At the r2SCAN+rVV10 level, AlAuSe$_2$ in Ibam, no. 72 shows an elastic constant (C44) of 14.5 GPa, an elastic constant (C55) of 19.2 GPa and an elastic constant (C66) of 17.1 GPa.
At the r²SCAN level, Zn$_4$TiSc$_5$ in P4/mmm, no. 123 shows an elastic constant (C11) of 119 GPa, an elastic constant (C12) of 54.1 GPa, an elastic constant (C13) of 65.7 GPa, an elastic constant (C33) of 106 GPa, an elastic constant (C44) of 74.1 GPa and an elastic constant (C66) of 62.0 GPa.
According to r²SCAN, GaIrMnTa in F$\bar{4}$3m, no. 216 has an elastic constant (C11) of 398 GPa, an elastic constant (C12) of 184 GPa and an elastic constant (C44) of 140 GPa.
According to r²SCAN, Ti$_3$Y$_4$O$_{12}$ in P$\bar{1}$, no. 2 has an elastic constant (C45) of 5.2 GPa, an elastic constant (C46) of 8.2 GPa and an elastic constant (C56) of -0.7 GPa.